Simulation summary

fcc Cu Σ19(331)[1-10] STGB containing a solute Al atom, solute on a boundary-plane Cu site, areal density one per 1.11 nm² by r2SCAN (remark: this method missed its lab check) => dopant or impurity segregation energy, bulk Cu substitutional site as zero (negative if trapped) 0.00 eV